r²SCAN gives Sc$_6$Cu$_{16}$Al$_7$ (Fm-3m) a density ρ of 5.82 g/cm3, an E$_{hull}$ (compound itself excluded from the hull) of -14 meV atom⁻¹, an atomisation energy per atom of 4.25 eV/atom and an electronic DOS g(E$_F$) of 0.39 per eV per atom.

r2SCAN+rVV10 predicts that Rh$_3$TlB$_2$ (R-3m) has a density ρ of 11.07 g/cm3, an E$_{hull}$ (compound itself excluded from the hull) of 34 meV atom⁻¹, an atomisation energy per atom of 5.69 eV/atom and an electronic DOS g(E$_F$) of 0.55 per eV per atom.

r2SCAN+rVV10 gives α-TiAu a density ρ of 12.22 g/cm3, an atomisation energy per atom of 4.84 eV/atom and an electronic DOS g(E$_F$) of 0.50 per eV per atom.

r²SCAN predicts that LaThAl$_3$ (Cmcm) has a density ρ of 5.72 g/cm3, an E$_{hull}$ (compound itself excluded from the hull) of 42 meV atom⁻¹, an atomisation energy per atom of 4.57 eV/atom and an electronic DOS g(E$_F$) of 0.47 per eV per atom.

r2SCAN+rVV10 gives Sc$_2$RuIn (P4/mmm) a density ρ of 6.65 g/cm3, an E$_{hull}$ (compound itself excluded from the hull) of -96 meV atom⁻¹, an atomisation energy per atom of 5.10 eV/atom and an electronic DOS g(E$_F$) of 0.30 per eV per atom.

GGA-PBE gives LiMgHf$_2$Sn$_2$ (P-4m2) a density ρ of 8.19 g/cm3, an atomisation energy per atom of 3.97 eV/atom and an electronic DOS g(E$_F$) of 0.36 per eV per atom.

r²SCAN predicts that calcium dihydroxide (Pnma) has a density ρ of 2.49 g/cm3, an E$_{hull}$ (compound itself excluded from the hull) of 14 meV atom⁻¹ and an atomisation energy per atom of 4.49 eV/atom. In experiments on Ca(OH)2 (P-3m1), the cohesive energy is 2097.9 kJ/mol, or 4.3487 eV per atom (298.15 K, enthalpy of atomisation at 298 K). In experiments on Ca(OH)2 (portlandite, P-3m1), the density is 2.23 g/cm³.

r²SCAN gives LuNi$_2$Si$_2$ (I4/mmm) a density ρ of 8.12 g/cm3, an E$_{hull}$ (compound itself excluded from the hull) of -56 meV atom⁻¹, an atomisation energy per atom of 5.44 eV/atom and an electronic DOS g(E$_F$) of 0.59 per eV per atom.

GGA-PBE gives Hg3CdTe4 (P-43m) a density ρ of 6.94 g/cm3, an atomisation energy per atom of 1.61 eV/atom and an electronic DOS g(E$_F$) of 0.01 per eV per atom.

r²SCAN predicts that Tl$_2$Bi$_3$Cu$_3$S$_7$ (Cm) has a density ρ of 6.80 g/cm3, an atomisation energy per atom of 3.26 eV/atom and an electronic DOS g(E$_F$) of 0.024 per eV per atom.

r²SCAN predicts that lanthanum nickel dicarbide (Amm2) has a density ρ of 6.61 g/cm3, an E$_{hull}$ (compound itself excluded from the hull) of -33 meV atom⁻¹, an atomisation energy per atom of 6.30 eV/atom and an electronic DOS g(E$_F$) of 0.51 per eV per atom.

r²SCAN gives Ti$_5$CuSb$_2$ (I4/mcm) a density ρ of 6.55 g/cm3, an E$_{hull}$ (compound itself excluded from the hull) of 19 meV atom⁻¹, an atomisation energy per atom of 4.49 eV/atom and an electronic DOS g(E$_F$) of 0.91 per eV per atom.

r²SCAN gives Na2NiO2 (Immm) a density ρ of 3.74 g/cm3, an E$_{hull}$ (compound itself excluded from the hull) of 6 meV atom⁻¹ and an atomisation energy per atom of 3.88 eV/atom.

r²SCAN gives Mg$_3$Rh$_8$Tl$_4$Sn$_3$ (P4/mmm) a density ρ of 10.85 g/cm3, an E$_{hull}$ (compound itself excluded from the hull) of 28 meV atom⁻¹, an atomisation energy per atom of 4.13 eV/atom and an electronic DOS g(E$_F$) of 0.29 per eV per atom.

GGA-PBE predicts that BaScGe (I4/mmm) has a density ρ of 4.59 g/cm3, an E$_{hull}$ (compound itself excluded from the hull) of 88 meV atom⁻¹, an atomisation energy per atom of 3.81 eV/atom and an electronic DOS g(E$_F$) of 0.41 per eV per atom.

r²SCAN predicts that TiMoO10P2 (P4/n) has a density ρ of 3.68 g/cm3, an E$_{hull}$ (compound itself excluded from the hull) of 24 meV atom⁻¹ and an atomisation energy per atom of 5.74 eV/atom.

r²SCAN predicts that MgRuSi (P4/nmm) has a density ρ of 5.10 g/cm3, an E$_{hull}$ (compound itself excluded from the hull) of 11 meV atom⁻¹, an atomisation energy per atom of 4.73 eV/atom and an electronic DOS g(E$_F$) of 0.39 per eV per atom.

r2SCAN+rVV10 gives brucite Mg(OH)2 (P-3m1) a density ρ of 2.47 g/cm3, an E$_{hull}$ (compound itself excluded from the hull) of -21 meV atom⁻¹ and an atomisation energy per atom of 4.35 eV/atom. Experiment gives Mg(OH)2 (P-3m1) a density of 2.36 g/cm³ (brucite) and a cohesive energy of 2005.9 kJ/mol (enthalpy of atomisation at 298 K).

r²SCAN predicts that CoNiGe$_2$ (Pmn2$_1$) has a density ρ of 8.36 g/cm3, an E$_{hull}$ (compound itself excluded from the hull) of 6 meV atom⁻¹, an atomisation energy per atom of 4.46 eV/atom and an electronic DOS g(E$_F$) of 0.25 per eV per atom.

r2SCAN+rVV10 predicts that LiYF4 (I41/a) has a density ρ of 4.05 g/cm3, an E$_{hull}$ (compound itself excluded from the hull) of 1 meV atom⁻¹ and an atomisation energy per atom of 5.68 eV/atom. As measured, it has a density of 3.99 g/cm³ (scheelite).

r²SCAN gives Ba2Rh5B4 (Fddd) a density ρ of 8.37 g/cm3, an E$_{hull}$ (compound itself excluded from the hull) of 17 meV atom⁻¹, an atomisation energy per atom of 5.60 eV/atom and an electronic DOS g(E$_F$) of 0.43 per eV per atom.

r²SCAN predicts that Ca$_2$ZrS$_4$ (Cmmm) has a density ρ of 2.84 g/cm3 and an E$_{hull}$ (compound itself excluded from the hull) of -4 meV atom⁻¹.

r²SCAN predicts that KNdTi$_2$O$_6$ (P4/mmm) has a density ρ of 4.10 g/cm3 and an E$_{hull}$ (compound itself excluded from the hull) of 65 meV atom⁻¹.

r2SCAN+rVV10 predicts that Ba$_3$OTe (Pnma) has a density ρ of 5.53 g/cm3, an E$_{hull}$ (compound itself excluded from the hull) of 185 meV atom⁻¹ and an atomisation energy per atom of 4.24 eV/atom.